Formula, Symmetry, Theory, Remark, Mixing enthalpy with respect to P3m1 Ta2O3Se and P3m1 Nb2O3Se [meV/atom]
NbTaO3Se, "P31m, No. 157", MACE-MPA-0 (machine-learned potential), doubtful: it includes the strain energy of another functional's geometry, 3.887